[optB88-vdW] Zr5BN4 (I4/m, no. 87), Ta_{Zr} defect (next to 1 B and 5 N), 1 out of 15: density of states within about 0.4 eV of the Fermi energy = 0.300 states/eV per atom
[HSE06+D3] Zr4S3OH4Br4 (R3m, no. 160): conduction-band effective mass = 1.47 m_e